{"formula": "ordered Sc₀.₅Ga₀.₂₅Al₀.₂₅N", "sg": "Pm, monoclinic", "xc": "HSE06", "unit-cell parameter a [Å]": 4.570, "cell length b [Å]": 3.280, "unit cell dimension c [Å]": 6.693}
{"formula": "SrMg2H6", "sg": "P4/mmm", "xc": "GW (G0W0 from r2SCAN)", "calculated max. energy gap near E_F [eV]": 4.799, "calculated energy gap between occupied and unoccupied states [eV]": 4.799}
{"formula": "RbLiCd3O4", "sg": "Cm", "case": "neutral O vacancy (site 1 of 4), 27-atom cell, from the pure elements", "xc": "TM", "remark": "doubtful: it includes the strain energy of another functional's geometry", "formation energy E_f [eV]": 2.94}
{"formula": "Ag-Cu compound Ag₅Cu", "sg": "P3̄m1, trigonal", "case": "(101̄0) facet, 12.3 Å film", "xc": "r²SCAN", "density of electronic states g(E) within roughly 0.2 eV on either side of the Fermi level [states/eV per atom]": 0.275}